Simulation summary

At the r²SCAN+rVV10 shifted to the HSE06 gap level, Ba₂Sr₂As₂O in #139 shows a refractive index in the long-wavelength limit of 2.67, a high-frequency dielectric constant of 7.15, an optical constant n at 589 nm of 2.96, a double refraction at long wavelengths of 0.149, a birefringence at 589 nm of 0.015 and a direct absorption onset at α = 1 μm⁻¹ of 1.21 eV.
According to r²SCAN+rVV10 shifted to the HSE06 gap, MgGa₂Te₃Se in #1 has a refractive index in the long-wavelength limit of 2.72, a high-frequency dielectric constant of 7.42, an optical constant n at 589 nm of 3.07, a double refraction at long wavelengths of 0.060, a birefringence at 589 nm of 0.145 and a direct absorption onset at α = 1 μm⁻¹ of 2.48 eV.
According to r²SCAN+U shifted to the HSE06 gap, Na₃Ni(AsO₄)(CO₃) in #11 has a refractive index in the long-wavelength limit of 1.64, a high-frequency dielectric constant of 2.70, an optical constant n at 589 nm of 1.66, a double refraction at long wavelengths of 0.081, a birefringence at 589 nm of 0.085 and an Abbe no. of 48.
According to r²SCAN+rVV10 shifted to the HSE06 gap, Sr₂PbCdCl₈ in #10 has a refractive index in the long-wavelength limit of 1.79, a high-frequency dielectric constant of 3.19, an optical constant n at 589 nm of 1.82, a double refraction at long wavelengths of 0.064, a birefringence at 589 nm of 0.070 and an Abbe no. of 31.